AlRh [Pm3̄m], random distribution of interstitial hydrogen, c = 2.8/100 per lattice site / PBEsol / d_min(H–H) 2.12 Å / minimum interatomic distance r_min for H-Al pairs 2.12 Å / minimum interatomic distance r_min for H-Rh pairs 1.64 Å / d_min(Al–Al) 2.91 Å / minimum interatomic distance r_min for Al-Rh pairs 2.45 Å / d_min(Rh–Rh) 2.84 Å
ZrN [Fm3̄m], H randomly substituted for N, 12% of N sites, equivalent to 5.8 per 100 total lattice sites / PBEsol / d_min(H–H) 3.19 Å / minimum interatomic distance r_min for H-N pairs 3.18 Å / minimum interatomic distance r_min for H-Zr pairs 2.21 Å / d_min(N–N) 3.17 Å / minimum interatomic distance r_min for N-Zr pairs 2.20 Å / d_min(Zr–Zr) 3.10 Å